First-principles data

LDA predicts that Hf4Fe2PdPtSb4 (I-4) has a ΔH_f of -0.7 eV/atom.
r2SCAN gives Cu substituting for Co in Co2NiGa3 (P4/mmm) (1 in 8) a ΔE_sub of 0.5 eV.
MGGAC gives a (101) slab of LaY5Al4 (P4/mmm) (t_film = 10.5 Å) (remark: doubtful) a DOS within ~0.2 eV of E_F of 0.701 states/eV per atom.
r2SCAN+D3(BJ)-ATM gives scandium on the tungsten site in WTi2O6 (C222) (1 out of 4) a DOS within ~0.4 eV of E_F of 0.182 states/eV per atom, an electron spin polarization in an energy window around E_F of 47.56 %, a cell spin magnetic moment of 5 μ_B and a maximum atom-resolved spin moment of 0.540 μ_B.
MACE-MPA-0+D3(BJ) (machine-learned potential) gives Mg2Zn3S4O (C2) a B_0 of 73 GPa.
r2SCAN gives a neutral Ba interstitial in BaSrPd2Ga2 (P-3m1) (24-atom cell) a DOS within ~0.4 eV of E_F of 0.611 states/eV per atom.
rev-vdW-DF2 predicts that PdAgBr6 (C2/m) has a calculated band-gap energy of 0.0 eV.
r2SCAN gives antimony on the bismuth site in GdBiO4 (C2/c) (1 out of 4) a ΔE_sub of -2.2 eV.